Calculated properties

According to r2SCAN+rVV10, rs-GaN with 4.17 cation% Li and 4.17 cation% Nb (0 GPa, Ga44Li2Nb2N48 quasirandom supercell, single configuration) (remark: this method missed its lab check) has an energy above the wurtzite phase of 740.3 meV per formula unit. According to r2SCAN meta-GGA, layered hexagonal (held flat) AlN with Si on 2.08% of the cation sites and C on 2.08% of the anion sites (stress-free, one quasi-random Al47SiCN47 cell) (remark: not checked against measurements) has an energy above the wurtzite phase of 241.0 meV per formula unit. According to HSE06 on r2SCAN+rVV10 geometries, AlN with 8.33% of anion sites occupied by P, in the layered hexagonal form held flat (Al48P4N44 supercell, cell shape and volume relaxed to zero stress) (remark: not checked against measurements) has an energy above the wurtzite phase of 357.2 meV per formula unit. At the r2SCAN meta-GGA level, nonpolar layered hexagonal AlN in which the layers are held flat and yttrium substitutes for 8.33% of the cations by filling neighboring basal layers in sequence (Al44Y4N48 supercell, cell shape and volume relaxed to zero stress) (remark: not checked against measurements) shows an energy above the wurtzite phase of 233.3 meV per formula unit. According to r2SCAN meta-GGA, beryllium and titanium co-doped GaN, hexagonal BN-like polymorph with planarity enforced, 16.7% and 16.7% of cation sites respectively (0 GPa, Ga32Be8Ti8N48 quasirandom supercell, single configuration) (remark: not checked against measurements) has an energy above the wurtzite phase of 315.4 meV per formula unit. According to DFT-LDA, rock salt ZnS with Mg on 25% of the cation sites (stress-free, one quasi-random Zn36Mg12S48 cell) (remark: the same calculation in r2SCAN+rVV10 missed its lab check) has an energy above the wurtzite phase of 366.9 meV per formula unit. At the r2SCAN+rVV10 level, Ga-doped layered hexagonal ZnO with charge-compensating cation vacancies (Ga on 12.5%, vacancies on 6.25% of cation sites), layers held flat (0 GPa, Zn39Ga6O48 quasirandom supercell, single configuration) (remark: not checked against measurements) shows an energy above the wurtzite phase of 63.0 meV per formula unit. According to GGA-PBEsol, rock salt ZnO with S on 2.08% of the anion sites (stress-free, Zn48O47S cell) (remark: the same calculation in r2SCAN+rVV10 missed its lab check) has an energy above the wurtzite phase of 240.6 meV per formula unit. According to GGA-PBEsol, rock salt Zn0.67Mg0.33O with Sr on 16.7% of the cation sites (stress-free, one quasi-random Zn24Mg16Sr8O48 cell) (remark: the same calculation in r2SCAN+rVV10 missed its lab check) has an energy above the wurtzite phase of 67.4 meV per formula unit. At the GGA-PBEsol level, halite-structured Al0.67Sc0.33N with a cation-site Zn occupancy of 4.17% and an anion-site O occupancy of 4.17% (0 GPa, Al30Sc16Zn2N46O2 quasirandom supercell, single configuration) (remark: the same calculation in r2SCAN+rVV10 missed its lab check) shows an energy above the wurtzite phase of 50.8 meV per formula unit. According to GGA-PBEsol, gallium and yttrium co-doped zinc blende AlN, 8.33 at.% Ga and 8.33 at.% Y on the cation sublattice (0 GPa, Al40Ga4Y4N48 quasirandom supercell, single configuration) (remark: not checked against measurements) has an energy above the wurtzite phase of 48.6 meV per formula unit. According to GGA-PBEsol, rs-GaN with 4.17 cation% Li and 4.17 cation% Ta (0 GPa, Ga44Li2Ta2N48 quasirandom supercell, single configuration) (remark: the same calculation in r2SCAN+rVV10 missed its lab check) has an energy above the wurtzite phase of 704.7 meV per formula unit. According to HSE06 on r2SCAN+rVV10 geometries, layered hexagonal (held flat) Al0.75Sc0.25N with Mg on 2.08% of the cation sites and Hf on 2.08% of the cation sites (stress-free, one quasi-random Al34Sc12HfMgN48 cell) (remark: not checked against measurements) has an energy above the wurtzite phase of 99.9 meV per formula unit. At the r2SCAN meta-GGA level, NaCl-type AlN with Y substituting 25% of the cations (0 GPa, Al36Y12N48 quasirandom supercell, single configuration) (remark: the same calculation in r2SCAN+rVV10 missed its lab check) shows an energy above the wurtzite phase of 199.4 meV per formula unit. At the r2SCAN meta-GGA level, zinc blende AlN with Ca on 6.25% of the cation sites and compensating vacancies on 2.08% of the N sites (stress-free, one quasi-random Al45Ca3N47 cell) (remark: not checked against measurements) shows an energy above the wurtzite phase of 58.8 meV per formula unit. At the r2SCAN+rVV10 level, rs-AlN with 8.33 cation% B and 8.33 cation% Y (0 GPa, Al40B4Y4N48 quasirandom supercell, single configuration) (remark: this method missed its lab check) shows an energy above the wurtzite phase of 336.8 meV per formula unit. According to HSE06 on r2SCAN+rVV10 geometries, beryllium and hafnium co-doped zinc blende AlN, 8.33 at.% Be and 8.33 at.% Hf on the cation sublattice (0 GPa, Al40Be4Hf4N48 quasirandom supercell, single configuration) (remark: not checked against measurements) has an energy above the wurtzite phase of 48.9 meV per formula unit. At the HSE06 on r2SCAN+rVV10 geometries level, rs-ZnO with 4.17 cation% Na and 4.17 cation% In (0 GPa, Zn44Na2In2O48 quasirandom supercell, single configuration) (remark: the same calculation in r2SCAN+rVV10 missed its lab check) shows an energy above the wurtzite phase of 218.0 meV per formula unit. According to r2SCAN meta-GGA, strontium and silicon co-doped zinc blende AlN, 4.17 at.% Sr and 4.17 at.% Si on the cation sublattice (0 GPa, Al44Sr2Si2N48 quasirandom supercell, single configuration) (remark: not checked against measurements) has an energy above the wurtzite phase of 66.8 meV per formula unit. According to r2SCAN+rVV10, zinc and silicon co-doped zinc blende Al0.75Sc0.25N, 4.17 at.% Zn and 4.17 at.% Si on the cation sublattice (0 GPa, Al32Sc12Si2Zn2N48 quasirandom supercell, single configuration) (remark: not checked against measurements) has an energy above the wurtzite phase of 103.3 meV per formula unit. At the r2SCAN meta-GGA level, rs-GaN with 4.17 cation% Li and 4.17 cation% P (0 GPa, Ga44Li2P2N48 quasirandom supercell, single configuration) (remark: the same calculation in r2SCAN+rVV10 missed its lab check) shows an energy above the wurtzite phase of 869.3 meV per formula unit. At the GGA-PBEsol level, zb-ZnO:In with In on 8.33% of cation sites and compensating cation vacancies on 4.17% (0 GPa, Zn42In4O48 quasirandom supercell, single configuration) (remark: not checked against measurements) shows an energy above the wurtzite phase of 12.8 meV per formula unit. At the r2SCAN meta-GGA level, BeO with the flat-layer hexagonal structure, held unbuckled (fully relaxed cell) (remark: not checked against measurements) shows an energy above the wurtzite phase of 265.0 meV per formula unit. According to r2SCAN meta-GGA, NaCl-type ZnO with Co substituting 16.7% of the cations (0 GPa, Zn40Co8O48 quasirandom supercell, single configuration) (remark: the same calculation in r2SCAN+rVV10 missed its lab check; a structure has almost no gap, so the k-mesh may be too coarse) has an energy above the wurtzite phase of 179.4 meV per formula unit.